First-principles data

Ag2Zn5Al (space group I4/mmm), Li substituting for Zn (next to 4 Ag, 2 Al and 6 Zn), 1 in 20 by GGA-PBEsol → substitution energy -0.8 eV
cubic SnTi3 (space group Pm-3m, No. 221), Ba dopant on a Ti site, site fraction 1/24 by vdW-DF3-opt1 → substitution energy 2.8 eV
trigonal Ga2GeRh2 (space group P-3m1, No. 164), Al dopant on a Ga site, site fraction 1/12 by PET-MAD-S 1.6 (machine-learned potential) → substitution energy -0.6 eV
fluorite-type In2Pt, Hf dopant on an In site, site fraction 1/16 by r²SCAN+SOC (remark: doubtful) → substitution energy -0.6 eV